Calculated properties

- CdZn3S4, (11-20) film, about 8 Å thick (on the ordered crystal's own axes), with Se for the outermost S: PBE+D3 CBM depth below vacuum 3.89 eV